Task: estimate the r²SCAN+U+rVV10 result for CrOF in Pmmn.
Answer: E_exf 26.7 meV/Å²

Q: What does r2SCAN meta-GGA give for a (100)-oriented BaPbGeO₄ surface in P2₁2₁2₁?
A: The surface energy γ is 0.73 J/m².

Q: What does r2SCAN meta-GGA give for Hf4PdC3 in P63/mmc?
A: The cell volume per atom is 14.1 Å^3/atom.

Q: What does r2SCAN meta-GGA give for Sn13O10F6 in C2/c?
A: The density is 4.93 g/cm³, the ΔE vs. competing phases is 76 meV per atom and the cohesion energy is 4.26 eV atom⁻¹.